Relaxed structures from a DFT study of a free-standing (101) film of 8 cation layers cut from polar orthorhombic (Pca21) Hf0.5Zr0.5O2; polar axis c, Hf and Zr in alternate planes, with 3 H2O taken up on each face and 1 × (H⁺ taken off on the positive face and H⁺ added on the negative face) per 37 Å² cell

They can include metastable forms, forms that only their symmetry keeps from distorting, and reference structures, such as a clean host or a free molecule. Many lattices were held, and may come from another functional. Learned potentials proposed many of the starting structures, and made any amorphous part.

A film (12 H, 8 Hf, 38 O and 8 Zr atoms), relaxed in r2SCAN+rVV10:
66
Lattice="5.0387 0 0 0 7.3042 0 0 0 31.9" pbc="T T F"
H 0.579 4.236 6.98
H 0.449 0.196 7.286
H 1.25 6.126 7.51
O 1.208 4.641 7.581
O 1.273 7.157 7.65
H 4.17 1.67 8.685
H 3.344 5.94 8.888
O 4.323 0.895 9.24
O 2.644 5.842 9.543
O 2.001 2.189 9.553
Zr 1.186 4.08 9.612
O 4.375 3.529 9.741
Hf 1.249 0.327 9.849
O 0.298 5.927 10.467
Zr 3.629 2.211 11.166
O 2.645 0.189 11.445
O 2.242 3.968 11.425
O 0.374 1.291 11.552
Hf 3.664 5.562 11.578
O 4.64 3.926 12.367
Zr 1.337 0.329 13.172
O 2.756 2.063 13.177
O 4.627 6.572 13.211
O 2.296 5.614 13.306
Hf 1.347 3.698 13.384
O 0.408 2.014 14.2
Zr 3.698 5.722 14.944
O 2.325 0.184 15.039
O 2.73 3.714 15.119
O 0.396 4.678 15.062
Hf 3.683 1.832 15.173
O 4.685 0.101 15.92
Zr 1.341 3.829 16.768
O 2.726 5.594 16.845
O 2.308 1.827 16.939
O 4.646 2.768 16.87
Hf 1.358 7.237 16.999
O 0.363 5.521 17.749
Zr 3.694 1.949 18.581
O 0.377 0.856 18.683
O 2.321 3.707 18.667
O 2.739 7.247 18.75
Hf 3.684 5.346 18.806
O 4.685 3.625 19.559
Zr 1.339 0.06 20.39
O 2.669 1.815 20.465
O 2.233 5.39 20.507
O 4.63 6.247 20.534
Hf 1.37 3.46 20.651
O 0.299 1.735 21.4
Zr 3.564 5.517 22.162
O 2.841 3.545 22.271
O 0.42 4.506 22.31
O 2.362 7.266 22.278
Hf 3.628 1.654 22.451
H 0.516 3.951 23.097
H 0.545 7.15 23.143
O 4.624 7.148 23.295
O 4.733 2.58 24.11
H 1.298 2.071 24.223
H 1.973 0.693 24.416
O 2.193 1.631 24.36
H 3.923 4.065 24.42
O 3.523 4.984 24.415
H 4.184 5.599 24.762
H 4.427 2.158 24.92
